α-gallium nitride, indium-magnesium pair (InGa–MgGa), charge 0, spin 1/2, about C1 symmetry, nucleus: N with 3 Ga at 1.91 Å and 1 Mg at 2.05 Å, with the most spin | HSE06 (remark: may not be the lowest state of this charge; the cell is far too small for this state; sensitive to the k-mesh) | principal ¹⁴N hyperfine value (smallest in size): -1.37 MHz | principal ¹⁴N hyperfine value (middle in size): -1.38 MHz | principal ¹⁴N hyperfine value (largest in size): 10.8 MHz | core-polarization part of the isotropic ¹⁴N hyperfine coupling: -4.16 MHz
w-aluminum nitride, carbon-magnesium pair (CN–MgAl), charge 0, spin 1, about Cs symmetry, nucleus: N with 4 Al at 1.87 to 1.92 Å, 3.11 Å from the atom with the most spin, mean of 2 alike | HSE06 (remark: the ground state is unsure) | principal ¹⁴N hyperfine value (smallest in size): 0.19 MHz | principal ¹⁴N hyperfine value (middle in size): 0.20 MHz | principal ¹⁴N hyperfine value (largest in size): 5.66 MHz | core-polarization part of the isotropic ¹⁴N hyperfine coupling: -1.70 MHz
hexagonal boron nitride, beryllium-silicon pair (BeB–SiB), at the measured lattice, charge +1, spin 1/2, about C1 symmetry, nucleus: N with 3 B at 1.42 to 1.45 Å, 2.45 Å from the atom with the most spin | HSE06 | principal ¹⁴N hyperfine value (smallest in size): -0.51 MHz | principal ¹⁴N hyperfine value (middle in size): -1.01 MHz | principal ¹⁴N hyperfine value (largest in size): 7.21 MHz | core-polarization part of the isotropic ¹⁴N hyperfine coupling: -2.77 MHz